| formula | system | functional | shortest bond length of Zr at its most favourable position at the domain wall [Å] | net Bader charge of Zr at its preferred position at the wall [e] | minimum Zr bond length in the lower-energy domain [Å] | Bader charge of Zr in its preferred domain [e] |
|---|---|---|---|---|---|---|
| Zr substituting for Hf at the 180° domain wall on (010) in ferroelectric orthorhombic (Pca2_1) Hf<sub>0.5</sub>Zr<sub>0.5</sub>O<sub>2</sub> | with the tetragonal pattern reversed and the polar layers in register, which is locally Pbca, cations ordered in planes that alternate along c, charge 0, defect at (0, 0, 0) of the non-polar parent's cell, one defect per 53 Å² of wall | r2SCAN+rVV10 | 2.05 | 2.69 | 2.04 | 2.69 |
| Zr in place of Nb at the 180° domain wall on (11-20) in R3c LiNbO3 | the Y wall, charge -1, defect at (0, 0, 0) of the non-polar parent's rhombohedral cell, one defect per 82 Å² of wall | r2SCAN+rVV10 | 2.03 | 2.70 | 2.01 | 2.68 |